Calculated properties

1. CsRb$_2$ScF$_6$ (Fm$\bar{3}$m): MS0 (remark: doubtful: the cell and its end members may not have kept one structure) ΔH$_{mix}$ relative to Cs$_3$ScF$_6$ (Fm$\bar{3}$m) and Rb$_3$ScF$_6$ (Fm$\bar{3}$m) 47.84 meV/atom